{"formula": "diffusion of the Si self-interstitial along the coincidence interface of tetragonal WSi2(110) with Si-terminated 3C-SiC(111)", "case": "matched at 4:9 surface cells, rotated by 0.2°, SiC strained by -1.7% and -2.5%", "xc": "GGA-PBEsol", "remark": "the same calculation in r2SCAN missed its lab check; an idealized interface", "E_segr vs the same defect in bulk WSi2 (<0 = bound) [eV]": -3.90}
{"formula": "diffusion of the interstitial H along the (112)[1-10] symmetric tilt grain boundary in C11b WSi2", "xc": "RPBE", "remark": "not checked against measurements", "E_segr vs the same defect in bulk WSi2 (<0 = bound) [eV]": -1.05}